Simulation summary

- amorphous Ga-Zn oxide (Ga:Zn = 1:5), Zn atom (with a share of the trapped electrons; neighbours O at 1.99, 2.05 and 2.17 Å; nearest metal Zn at 2.42 Å; 4.03 Å from the defect) at interstitial H (charge -1; as a hydroxyl; nearest metals Zn at 2.5 Å, Zn at 2.5 Å, Zn at 3.3 Å, Zn at 3.4 Å and Zn at 3.6 Å): LAK ΔSCF on r2SCAN geometries (remark: not checked against measurements; a learned potential made the glass; it may ionize in a larger cell; metals trap two of the electrons, and in HSE06 such forms are almost never as stable as charge +1; without the cell's charged background, about 0.2 eV higher per unit of positive charge) zinc 2p core-level binding energy minus its mean value in the film without defects -0.35 eV
- amorphous InGaZnO4 of low density (5.53 g/cm³), Zn atom (neighbours O at 1.89, 2.00 and 2.00 Å; H at 1.66 Å; nearest metal Zn at 2.79 Å; 1.66 Å from the defect) at two interstitial H from a split H2 (charge 0; as one H on metal and a hydroxyl; the metals nearest to either H are Zn at 1.7 Å, Zn at 1.7 Å, Zn at 2.3 Å, Ga at 2.4 Å and Ga at 2.6 Å): r2SCAN ΔSCF (remark: not checked against measurements; a learned potential made the glass) zinc 2p core-level binding energy minus its mean value in the film without defects -0.07 eV
- amorphous In-Zn oxide (In:Zn = 1:2), Zn atom (with a share of the trapped electrons; neighbours O at 2.01, 2.03 and 2.06 Å; nearest metal Zn at 2.40 Å; 1.91 Å from the defect) at an O vacancy holding one H (charge -1; as H on metal; the missing O was bonded to 1 In and 3 Zn; nearest metals Zn at 1.9 Å, Zn at 2.1 Å, In at 2.3 Å, Zn at 2.4 Å and Zn at 2.8 Å): LAK ΔSCF on r2SCAN geometries (remark: not checked against measurements; a learned potential made the glass; it may ionize in a larger cell; metals trap two of the electrons, and in HSE06 such forms are almost never as stable as charge +1; without the cell's charged background, about 0.2 eV higher per unit of positive charge) zinc 2p core-level binding energy minus its mean value in the film without defects -0.46 eV
- amorphous oxide of In and Zn in the atomic ratio 1:3, Zn atom (with a share of the trapped electrons; neighbours O at 1.98, 1.98 and 2.00 Å; nearest metal In at 2.82 Å; 3.89 Å from the defect) at interstitial H (charge -1; as a hydroxyl; nearest metals Zn at 2.4 Å, Zn at 2.7 Å, Zn at 2.7 Å, In at 2.8 Å and In at 2.9 Å): r2SCAN ΔSCF (remark: not checked against measurements; a learned potential made the glass; it may ionize in a larger cell; metals trap two of the electrons, and in HSE06 such forms are almost never as stable as charge +1; includes a lasting rearrangement of the glass; without the cell's charged background, about 0.2 eV higher per unit of positive charge) zinc 2p core-level binding energy minus its mean value in the film without defects -0.22 eV
- amorphous In-Ga-Zn-O (In:Ga:Zn = 1:3:6), Zn atom (neighbours O at 1.86, 1.89 and 1.93 Å; nearest metal Ga at 2.98 Å; 3.65 Å from the defect) at interstitial H (charge +1; as a hydroxyl; nearest metals Zn at 2.2 Å, Zn at 2.4 Å, Ga at 2.4 Å, In at 2.7 Å and Zn at 2.8 Å): HSE06 ΔSCF on r2SCAN geometries (remark: not checked against measurements; a learned potential made the glass; without the cell's charged background, about 0.2 eV higher per unit of positive charge) zinc 2p core-level binding energy minus its mean value in the film without defects 0.66 eV
- amorphous In-Ga-Zn oxide (In:Ga:Zn = 1:1:4), Zn atom (with a share of the trapped electrons; neighbours O at 2.03, 2.14, 2.21 and 2.49 Å; nearest metal Zn at 2.58 Å; 1.62 Å from the defect) at an O vacancy (charge 0; the missing O was bonded to 3 Zn; nearest metals Zn at 1.6 Å, Zn at 1.7 Å, Zn at 2.1 Å, Zn at 3.0 Å and Zn at 3.0 Å): r2SCAN ΔSCF (remark: not checked against measurements; a learned potential made the glass) zinc 2p core-level binding energy minus its mean value in the film without defects -0.11 eV
- amorphous In-Ga-Zn-O (In:Ga:Zn = 1:4:1), Zn atom (neighbours O at 1.95, 1.97, 2.06 and 2.08 Å; nearest metal Ga at 3.05 Å; 3.1 Å from the defect) at an O vacancy (charge +2; the missing O was bonded to 1 In, 1 Ga and 1 Zn; nearest metals Ga at 2.0 Å, Zn at 2.3 Å, In at 2.8 Å, Ga at 3.1 Å and Zn at 3.1 Å): LAK ΔSCF on r2SCAN geometries (remark: not checked against measurements; a learned potential made the glass; includes a lasting rearrangement of the glass; without the cell's charged background, about 0.2 eV higher per unit of positive charge) zinc 2p core-level binding energy minus its mean value in the film without defects 0.49 eV
- amorphous In-Ga-Zn-O (In:Ga:Zn = 2:1:3), Zn atom (neighbours O at 1.90, 1.93, 1.95 and 1.98 Å; nearest metal Zn at 2.87 Å), defect-free, melt-quenched sample 7: HSE06 ΔSCF on r2SCAN geometries (remark: not checked against measurements; a learned potential made the glass) zinc 2p core-level binding energy minus its mean value in the film without defects -0.01 eV